Computed values

| compound | space group | system | functional | remark | result |
|---|---|---|---|---|---|
| Ir$_{3}$Si$_{2}$ | #164 | (11-20) surface plane, 4.0 Å thick film | r2SCAN | - | density of states within about 0.2 eV of the Fermi level 0.831 states/eV per atom |
| MnRh$_{3}$Ga$_{2}$ | #164 | (11-20) surface plane, 6.3 Å thick film | PBEsol | - | density of states within about 0.2 eV of the Fermi level 0.697 states/eV per atom; spin polarisation near the Fermi level 25.37 %; largest spin moment on one atom 3.901 μB |
| W$_{3}$Cr$_{2}$ | #123 | - | HSE06 | - | density of states within about 0.2 eV of the Fermi level 0.319 states/eV per atom |
| Sr$_{3}$Mg$_{2}$Au$_{3}$Sn | #38 | (010) surface plane, 20.2 Å thick film | WC | - | density of states within about 0.2 eV of the Fermi level 0.603 states/eV per atom |
| MgYAu$_{4}$Zn$_{2}$ | - | (11-20) film, roughly 9 angstroms thick | MS-B86bl | - | density of states within about 0.2 eV of the Fermi level 0.447 states/eV per atom |
| Pt$_{5}$Ni$_{7}$ | #12 | (001) surface plane, 5.5 Å thick film | HSE06 | doubtful: the cells may be in different spin or electronic states, so their differences needn't come from the stated change | density of states within about 0.2 eV of the Fermi level 0.319 states/eV per atom; spin polarisation near the Fermi level -18.97 %; largest spin moment on one atom 1.454 μB |
| Ag$_{2}$Cu$_{5}$ | #166 | (11-20) surface plane, 5.3 Å thick film | LDA | - | density of states within about 0.2 eV of the Fermi level 0.326 states/eV per atom |
| SrPd$_{2}$InSi | #129 | (100) surface plane, 6.5 Å thick film | PBEsol | - | density of states within about 0.2 eV of the Fermi level 0.503 states/eV per atom |
| CoCu$_{2}$ | #187 | (11-20) surface plane, 4.9 Å thick film | HSE06 | - | density of states within about 0.2 eV of the Fermi level 0.332 states/eV per atom; largest spin moment on one atom 2.096 μB |
| BaMg$_{2}$Ge$_{2}$ | - | (100) film, around 9 angstroms thick, outermost magnesium swapped out for aluminum | vdW-DF3-opt2 | - | density of states within about 0.2 eV of the Fermi level 0.465 states/eV per atom |
| V$_{2}$Mo | #139 | (110) surface plane, 10.6 Å thick film | LDA | - | density of states within about 0.2 eV of the Fermi level 1.077 states/eV per atom |
| Mn$_{2}$Fe$_{3}$Pd | #12 | (010) surface plane, 5.3 Å thick film | HSE06 | - | density of states within about 0.2 eV of the Fermi level 0.274 states/eV per atom; spin polarisation near the Fermi level 1.94 %; largest spin moment on one atom 4.136 μB |
| BaYPd$_{2}$Ga$_{2}$ | #164 | - | r2SCAN | - | density of states within about 0.2 eV of the Fermi level 0.736 states/eV per atom |
| Zr3Zn4In2 | C2/m | (110) surface, 7.9 Å film | LDA | - | density of states within about 0.2 eV of the Fermi level 0.928 states/eV per atom |
| WTi$_{2}$O$_{6}$ | #162 | (10-10) surface plane, 17.2 Å thick film | HSE06 | - | density of states within about 0.2 eV of the Fermi level 0.108 states/eV per atom; spin polarisation near the Fermi level 99.78 %; largest spin moment on one atom 0.687 μB |
| Mg$_{4}$Sc$_{5}$Rh | #123 | (110) surface plane, 9.2 Å thick film | PBEsol | - | density of states within about 0.2 eV of the Fermi level 1.233 states/eV per atom |
| Zr$_{3}$As$_{2}$ | - | (001) film, around 10 angstroms thick, outermost zirconium swapped out for hafnium | r2SCAN | - | density of states within about 0.2 eV of the Fermi level 0.647 states/eV per atom |
| YPdZn | P-62m | - | PBEsol | - | density of states within about 0.2 eV of the Fermi level 0.705 states/eV per atom |
| Sr$_{3}$Ca$_{5}$ | #166 | (11-20) surface plane, 4.0 Å thick film | optB88-vdW | doubtful | density of states within about 0.2 eV of the Fermi level 1.471 states/eV per atom |
| Ba2AuCu | Amm2 | (010) surface, 9.1 Å film | r2SCAN | doubtful | density of states within about 0.2 eV of the Fermi level 0.821 states/eV per atom |
| LaSn | - | (001) film, around 13 angstroms thick, outermost lanthanum swapped out for strontium | PBEsol | - | density of states within about 0.2 eV of the Fermi level 0.877 states/eV per atom |
| HfZr4C4N | I4/mmm | (110) surface, 4.6 Å film | HSE06 | - | density of states within about 0.2 eV of the Fermi level 0.209 states/eV per atom |
| Ag5Se2S | Imm2 | (100) surface, 10.9 Å film | PBEsol | - | density of states within about 0.2 eV of the Fermi level 0.508 states/eV per atom |
| Ti4AuGaC2 | P-6m2 | - | vdW-DF2 | - | density of states within about 0.2 eV of the Fermi level 0.678 states/eV per atom |
| CaMnRuSi2 | I-4m2 | - | BEEF-vdW | - | density of states within about 0.2 eV of the Fermi level 0.476 states/eV per atom; spin polarisation near the Fermi level -3.73 %; largest spin moment on one atom 2.629 μB |
| TaNbWRu | #216 | (110) surface plane, 6.7 Å thick film | r2SCAN+SOC | doubtful | density of states within about 0.2 eV of the Fermi level 0.910 states/eV per atom |
| Ti$_{6}$C$_{2}$O | #136 | (001) surface plane, 13.7 Å thick film | r2SCAN | - | density of states within about 0.2 eV of the Fermi level 0.697 states/eV per atom |
| MnIr$_{2}$Al$_{4}$ | #166 | (0001) surface plane, 6.7 Å thick film | rev-vdW-DF2 | - | density of states within about 0.2 eV of the Fermi level 0.663 states/eV per atom; spin polarisation near the Fermi level -47.68 %; largest spin moment on one atom 3.016 μB |
| Y3RhPd2InSn2 | Amm2 | - | AM05 | - | density of states within about 0.2 eV of the Fermi level 0.547 states/eV per atom |
| InAl$_{5}$ | #123 | (110) surface plane, 6.3 Å thick film | PBEsol | doubtful | density of states within about 0.2 eV of the Fermi level 0.435 states/eV per atom |
| SrPd$_{2}$GaSi | #129 | - | PBEsol | - | density of states within about 0.2 eV of the Fermi level 0.602 states/eV per atom |
| Ag$_{5}$Cu$_{4}$ | #157 | (10-10) surface plane, 4.1 Å thick film | HSE06 | doubtful | density of states within about 0.2 eV of the Fermi level 0.324 states/eV per atom |